DFT results

Ag in Fm-3m by DFT (LDA) -> average band velocity magnitude at EF 13.84 10⁵ m/s